- orthorhombic ScSi (111)/zircon-type ZrSiO4 (110) interface: r2SCAN+rVV10 with HSE06 band edges (remark: this method failed a lab check: a barrier's change between two metals on one substrate) Schottky barrier height for electrons 1.29 eV, Schottky barrier height for holes 5.20 eV
- rhombohedral PdCoO2 (0001)/rhombohedral KLaTe2 (10-14) interface: r2SCAN+rVV10 with HSE06 band edges (remark: this method failed a lab check: a barrier's change between two metals on one substrate) Schottky barrier height for electrons 0.59 eV, Schottky barrier height for holes 1.37 eV
- amorphous Hf0.6Nb0.4O2.2/4H-SiC heterojunction: r2SCAN with hybrid band edges (remark: a learned potential made the glass; this method failed a lab check: barrier for electrons) conduction-edge offset (Hf0.6Nb0.4O2.2 relative to 4H-SiC) 0.154 eV
- TaRu/CdTe (001) stack: r2SCAN with HSE06 band edges (remark: this method failed its lab check) Schottky barrier height for electrons 0.47 eV, Schottky barrier height for holes 0.77 eV
- monolayer α-In2Se3 (tetrahedral In down) on Td-WTe2: r2SCAN+rVV10 with HSE06 band edges (remark: this method failed a lab check: a barrier's change between two contacts, against spectra) Schottky barrier height for electrons 0.80 eV, Schottky barrier height for holes 0.738 eV
- PdCu3/CdSe (000-1) stack: r2SCAN with HSE06 band edges (remark: this method failed its lab check) Schottky barrier height for electrons -0.14 eV, Schottky barrier height for holes 1.55 eV
- LaS/c-BN (110) stack: r2SCAN with HSE06 band edges (remark: this method failed its lab check) Schottky barrier height for electrons 1.48 eV, Schottky barrier height for holes 4.30 eV
- Pm-3m TiTc(110) on P-4m2 InGaSb2(100) [zincblende (110)]: r2SCAN+rVV10 with HSE06 band edges (remark: this method failed a lab check: a barrier's change between two metals on one substrate) Schottky barrier height for electrons -0.07 eV, Schottky barrier height for holes 0.18 eV
- Os (10-10)/WS2 monolayer contact: r2SCAN+rVV10 with HSE06 band edges (remark: this method failed a lab check: a barrier's change between two contacts, against spectra) Schottky barrier height for electrons 0.892 eV, Schottky barrier height for holes 1.174 eV
- Sb-doped Ti5Si3(10-11)/Si(001) interface (Sb on Si site), 1.69×10¹⁴ per cm²: r2SCAN (remark: an idealized interface; this method failed its lab check) n-type Schottky barrier ΦBn 0.09 eV, p-type Schottky barrier height 0.69 eV
- monoclinic Pt6Si5 (001)/tetragonal SrAu2O4 (100) interface: r2SCAN+rVV10 with HSE06 band edges (remark: this method failed a lab check: a barrier's change between two metals on one substrate) Schottky barrier height for electrons 1.31 eV, Schottky barrier height for holes 1.82 eV
- substitutional C at the Al(001)/Si(001) interface, on the Si site, 1.69×10¹⁴ per cm²: r2SCAN (remark: an idealized interface; this method failed its lab check) n-type Schottky barrier ΦBn 0.64 eV, p-type Schottky barrier height 0.14 eV